WCoSi in Pnma, #62 | DFT (PBE) | V/N: 13 Å³ per atom
HfPt3Te8 in C2/m, #12 | PBE+D3(BJ) | V/N: 26 Å³ per atom
PbMnI4 in R-3m, #166 | PBE+D3(BJ) | V/N: 37 Å³ per atom
MgZnSi2O6 in Cm, #8 | rigid-ion Morse (force field) | V/N: 10 Å³ per atom